{"compound": "Ga₇P₄Sb₃", "space_group": "Cm", "system": "Cm order with 33% unlike pairs", "method": "HSE06", "remark": "doubtful: it includes the strain energy of another functional's geometry", "relative energy taking the Cm atomic ordering with 52% unlike-species pairs as zero [meV atom⁻¹]": 1.118}